formula; space group; theory; volume per atom [Å³/atom]
LaCoSiN; P4/nmm; r2SCAN meta-GGA; 17.8